First-principles data

Compound & Space group & Case & Theory & Ionisation energy [eV] \\
\hline
chalcopyrite silver indium sulfide (110) & - & slab thickness = 4.1 Å & DFT (PBEsol) & 6.08 \\
Sr2ZrSnO6 & P4/mbm & (100) surface, 11.6 Å film & HSE03 & 6.83 \\